Q: What does RPBE give for the (114) surface of Pd4GeP (Pnma)?
A: The RPBE ΔE_ads(*H) is -0.15 eV.

Task: estimate the RPBE result for the (0001) CdMg8Ni3Sb3Te6 surface (P3m1).
Answer: RPBE ΔE_ads(*H) -0.29 eV

Q: What does RPBE give for the (011) surface of BaGa2Te2Se2 (Cccm) (remark: relaxed again to a volume 11% larger than its try's)?
A: The RPBE ΔE_ads(*H) is 1.22 eV.

Q: What does RPBE give for the (001) surface of NbMo2O8 (C2/m)?
A: The RPBE ΔE_ads(*H) is 0.32 eV, the RPBE ΔE_ads(*S) is 0.32 eV and the RPBE adsorption energy difference E_ads(H) − E_ads(S) is -0.01 eV.

Task: estimate the RPBE result for the (110) Cd2Cr3IrS8 surface (Pmma).
Answer: RPBE ΔE_ads(*H) -0.03 eV

Task: estimate the RPBE result for the (100) rock-salt NZr surface (Fm-3m) (slab: large).
Answer: RPBE ΔE_ads(*H) -0.02 eV

Q: What does RPBE give for the (001) Ge2MgRh3 surface (Pnma)?
A: The RPBE ΔE_ads(*H) is -0.26 eV, the DFT-RPBE OH adsorption energy is -0.23 eV and the H adsorption energy minus OH adsorption energy (RPBE) is -0.04 eV.

Task: estimate the RPBE result for the (102) Cu3SbTe4 surface (I-42m) (slab: large) (remark: relaxed again to a volume 9% larger than its try's).
Answer: RPBE ΔE_ads(*H) 0.07 eV, DFT-RPBE CO adsorption energy -0.52 eV and H adsorption energy minus CO adsorption energy (RPBE) 0.59 eV

Q: What does RPBE give for the (101) AuGa4Ni surface (P4/mmm) (slab: large) (remark: relaxed again to a volume 8% larger than its try's)?
A: The RPBE ΔE_ads(*H) is -0.03 eV, the DFT-RPBE CO adsorption energy is -0.86 eV and the H adsorption energy minus CO adsorption energy (RPBE) is 0.84 eV.

Task: estimate the RPBE result for the (001) surface of Nb4MoGe5Sb5 (P4/nmm).
Answer: RPBE ΔE_ads(*H) -0.07 eV, DFT-RPBE CH3 adsorption energy 0.78 eV and H adsorption energy minus CH3 adsorption energy (RPBE) -0.84 eV

Q: What does RPBE give for the (101) MnP-type AsRu surface?
A: The RPBE ΔE_ads(*H) is -0.42 eV.

Q: What does RPBE give for Li2NiSb2Zn (F-43m) (remark: −0.58 eV and −0.17 eV on other faces)?
A: The RPBE ΔE_ads(*H) is -0.44 eV.

Task: estimate the RPBE result for the (111) Al4CuGa7Ti4 surface (Immm).
Answer: RPBE ΔE_ads(*H) -0.36 eV

Q: What does RPBE give for the (010) surface of Cu2HgGeSe3S (Cm)?
A: The RPBE ΔE_ads(*H) is 0.54 eV.

Q: What does RPBE give for the (10-10) surface of TiWC2 (P63/mmc)?
A: The RPBE ΔE_ads(*H) is -0.68 eV.

Task: estimate the RPBE result for the (001) As3SiZr2 surface (P-4m2) (slab: large).
Answer: RPBE ΔE_ads(*H) -0.28 eV, DFT-RPBE OH adsorption energy 0.29 eV and H adsorption energy minus OH adsorption energy (RPBE) -0.56 eV